At the r2SCAN level, Cd4MgSe5 in I-4, no. 82 shows a CBM effective mass of 0.13 m_e.

At the MACE-MPA-0 (machine-learned potential) level, Ru2Co4Ag in R3m, no. 160 shows an elastic stiffness coefficient c44 of 64.98 GPa, a ν_VRH of 0.301, a longitudinal acoustic velocity (polycrystalline average) of 5.566 km/s, a S-wave velocity of the polycrystalline material of 2.971 km/s and a Debye temperature from elastic constants of 421.0 K.

At the LDA level, C22I14 in C2/m, no. 12 (remark: doubtful: it includes the strain energy of another functional's geometry) shows an E_form of 0.38 eV atom⁻¹.

According to LDA, Tl2PdO2 in Immm, no. 71 has a V/N of 16.1 Å^3/atom.